Calculated properties

crystal	functional	most stable charge with Fermi level in mid gap [e]
Cl_S–V_S complex with both defects in the same S plane of free-standing monolayer 2H-WS2	rev-vdW-DF2	0.00